WZ indium arsenide(10-13) surface was studied in r2SCAN+rVV10, where its surface energy σ equals 0.76 J m⁻². When InAs (F-43m) is measured, the surface energy is 0.43 J/m² (single crystal, (110) face, indentation).

B2K3Nb3O12(100) surface in Pmc21 (another cut) was studied in r2SCAN (remark: may be polar), where its surface energy σ equals 1.54 J m⁻².

CaCu5-type Fe5Th(21-30) surface was studied in r2SCAN, where its surface energy σ equals 2.02 J m⁻².

Al6MgNaTe10(10-1) surface in P1 was studied in r2SCAN+rVV10, where its surface energy σ equals 0.32 J m⁻².

HMo5TaTe8(101) surface in P-1 was studied in r2SCAN, where its surface energy σ equals 0.41 J m⁻².

Within r2SCAN, the (141) surface of Cr5B4 in Immm is found to have a surface energy σ of 2.76 J m⁻².

Within r2SCAN, N5Ti4(001) surface in P-1 is found to have a surface energy σ of 1.29 J m⁻².

Within r2SCAN, CoCrO4Sc(103) surface in P4122 (remark: may be polar) is found to have a surface energy σ of 1.70 J m⁻².

The (012) surface of Sc2B3C in Pmma was studied in r2SCAN, where its surface energy σ equals 2.36 J m⁻².

ordered Ga2Al2Ge0.25Si0.75Sb2Te(012) surface in P222 was studied in r2SCAN+rVV10, where its surface energy σ equals 0.81 J m⁻².

Within r2SCAN, GeScTa(10-12) surface in P-62m is found to have a surface energy σ of 1.98 J m⁻².

Within r2SCAN, α-tellurium dioxide(100) surface is found to have a surface energy σ of 0.46 J m⁻².

Within r2SCAN, a (10-10) slab of titanium silicon carbide (Ti3SiC2) in P63/mmc is found to have a surface energy σ of 2.07 J m⁻².

The (010) surface of CrB-type YCo in Cmcm was studied in r2SCAN, where its surface energy σ equals 0.79 J m⁻².

Within r2SCAN+U+rVV10, VO(HCO2)2(001) surface in P4212 is found to have a surface energy σ of 0.22 J m⁻².

Ca10O25V6(10-10) surface in P-6 was studied in r2SCAN+U, where its surface energy σ equals 0.72 J m⁻².

Within r2SCAN, the (10-17) surface of ScB3C3 in R-3c is found to have a surface energy σ of 1.80 J m⁻².

Within r2SCAN, HfMo7(001) surface in C2/m is found to have a surface energy σ of 3.00 J m⁻².

Al3GeN5Zn(102) surface in P21 was studied in r2SCAN, where its surface energy σ equals 2.11 J m⁻².

ordered Ga0.75Al0.25Sb0.25As0.75(010) surface in Pmm2 was studied in r2SCAN, where its surface energy σ equals 0.62 J m⁻².

Within r2SCAN+rVV10, CsCuS3Te(111) surface in P213 is found to have a surface energy σ of 0.30 J m⁻².

MgO4V2(110) surface in I41/amd was studied in r2SCAN (remark: may be polar), where its surface energy σ equals 1.62 J m⁻².

Hf3LaN8Y3(001) surface in Cmc21 was studied in r2SCAN (remark: may be polar), where its surface energy σ equals 1.46 J m⁻².

Within r2SCAN, Ge16MnMoO48Si6(01-1) surface in P1 is found to have a surface energy σ of 1.17 J m⁻².

Within r2SCAN, As4Hf5(11-21) surface in P63/mcm is found to have a surface energy σ of 1.17 J m⁻².

In2Se2Zr(01-12) surface in P-3m1 was studied in r2SCAN+rVV10, where its surface energy σ equals 0.32 J m⁻².

Within r2SCAN, AlO3Rh(0001) surface in R-3 is found to have a surface energy σ of 1.68 J m⁻².

ordered MoSe1.5S0.5(10-17) surface in R3m was studied in r2SCAN (remark: may be polar), where its surface energy σ equals 0.57 J m⁻².

Ag2Na3PtSn3(101) surface in Pnma was studied in r2SCAN, where its surface energy σ equals 0.50 J m⁻².

Within r2SCAN+rVV10, Ca3Pb2SnTe6(001) surface in C2/m is found to have a surface energy σ of 0.47 J m⁻².

Al7Ru5Zn(114) surface in P-1 was studied in r2SCAN, where its surface energy σ equals 1.88 J m⁻².

P3YZn3(0001) surface in P63/mmc was studied in r2SCAN (remark: may be polar), where its surface energy σ equals 0.74 J m⁻².